Hf1 S3 Se1 Ti1 (space group No. 8) by r2SCAN+D3(BJ) -> average volume per atom 22 Å3/atom
In1 Mg7 (space group No. 225) by PBEsol -> average DOS within approximately ±0.2 eV of the Fermi level 0.426 states/eV per atom, VRH shear modulus G 22.33 GPa, Young's modulus (Voigt–Reuss–Hill average) 56.33 GPa, elastic stiffness constant C11 60.98 GPa, elastic stiffness constant C12 28.56 GPa, elastic stiffness constant C44 27.66 GPa
Ba2 O5 Tl2 (space group No. 46), -1.2% biaxial strain in the (001) plane by PET-MAD-S 1.6 (machine-learned potential) (remark: without LO-TO splitting) -> maximum zone-center phonon frequency (no LO-TO splitting) 622 cm^-1
Cd2 Sc1 (space group No. 191) by PET-OMAD-S (machine-learned potential) -> elastic stiffness constant C44 25.08 GPa, polycrystalline Poisson's ratio ν (Hill average) 0.282, polycrystalline P-wave velocity 4.029 km s⁻¹, shear sound speed (polycrystalline) 2.219 km s⁻¹, Θ_D (elastic) 267.4 K
PtAlSn (space group F-43m) by r²SCAN -> average volume per atom 20 Å3/atom
Cu1 K1 Mg1 Se2 (space group No. 13) by PBEsol -> lowest optical phonon frequency at Γ (imaginary shown as negative) -49.21 cm^-1, ε_∞ (isotropic average) 5.028, polarization-averaged long-wavelength refractive index 2.242
As2 Ca2 K1 Rb1 (space group No. 99) by rSCAN -> calculated E_g 1.7 eV
AlInGa2N2As2 (space group Pm), +1.5% biaxial strain in the (001) plane by r²SCAN -> E_strained − E_unstrained 5.088 meV atom⁻¹, average in-plane normal stress (+ tensile, − compressive) 3.105 GPa